Simulation summary

compound  symmetry  theory  result
barium yttrium hafnium selenide (BaY2Hf4Se12)  No. 12  r²SCAN+rVV10  magnetic moment per atom 0.00 Bohr magnetons per atom
α-NaVO3  No. 15  r²SCAN  weighted surface energy of the Wulff shape 0.42 J/m²; percentage of total facet area from the dominant form in the equilibrium morphology 59 %; flatness of the equilibrium crystal habit 1.06; particle elongation (Gibbs–Wulff construction) 1.78; degree of sphericity of the equilibrium crystal habit 0.85; ΔEf (5 nm particle) -2.450 eV per atom
Y3Co2B2N3  I4/mmm  r²SCAN  calculated Eg 0.00 eV
Sr3O2F2  R-3m  r²SCAN  enthalpy of formation -3.47 eV per atom